First-principles data

Crystal  Case  Method  Remark  Result
hydroxylated monoclinic HfO2(-111) with 2.3 terminal and 2.3 bridging OH/nm²  reaction O-H* + FeCp2 → O-Fe(C5H5)* + CpH (first ligand exchange), 1.31 nm² cell  transition-state theory on r²SCAN+rVV10  this method missed its lab check on barriers; a spin crossing wasn't calculated; its electronic state is in doubt; the path was followed in a higher electronic state  log10 of the rate constant of crossing the barrier in s⁻¹ (from the adsorbed state, 100 °C) -12.7; log10 of the rate constant of crossing the barrier in s⁻¹ (from the adsorbed state, 200 °C) -7.2; log10 of the rate constant of crossing the barrier in s⁻¹ (from the adsorbed state, 300 °C) -3.6; log10 of the rate constant of crossing the barrier in s⁻¹ (from the adsorbed state, 400 °C) -1.0
β-Si3N4(0001) with 6.0 NH2 and 6.0 NH per nm²  reaction N-H* + B(OMe)3 → N-B(OMe)2* + MeOH (first ligand exchange), 1.50 nm² cell  transition-state theory on HSE06-D3(BJ)//r²SCAN+rVV10 with a ωB97M-V cluster correction  r2SCAN+rVV10 missed its lab check on barriers  log10 of the rate constant of crossing the barrier in s⁻¹ (from the adsorbed state, 100 °C) -4.1; log10 of the rate constant of crossing the barrier in s⁻¹ (from the adsorbed state, 200 °C) -0.8; log10 of the rate constant of crossing the barrier in s⁻¹ (from the adsorbed state, 300 °C) 1.4; log10 of the rate constant of crossing the barrier in s⁻¹ (from the adsorbed state, 400 °C) 2.9
clean Si0.5Ge0.5(001)-(2×1) strained to Si (−2.0%)  reaction PH3(g) → PH2* + H* (dissociative adsorption; PH2 goes to the Si atom and H to the Ge atom) at the two atoms of one dimer (bare Si and bare Ge), 2.36 nm² cell  transition-state theory on r²SCAN+rVV10  this method missed its lab check on barriers; one random arrangement of the alloy  log10 of the rate constant of crossing the barrier in s⁻¹ (from the adsorbed state, 1000 °C) 9.3
LiF(100)  ligand transfer F* + SiI(CH3)3 → I* + SiF(CH3)3, which hands I to a top Li atom (originally bonded to 5 F), 1.18 nm² cell  transition-state theory on rev-vdW-DF2//r²SCAN+rVV10  r2SCAN+rVV10 missed its lab check on barriers; the products lie above the transition state  log10 of the rate constant of crossing the barrier in s⁻¹ (from the adsorbed state, 150 °C) -3.2; log10 of the rate constant of crossing the barrier in s⁻¹ (from the adsorbed state, 250 °C) -0.2; log10 of the rate constant of crossing the barrier in s⁻¹ (from the adsorbed state, 350 °C) 1.9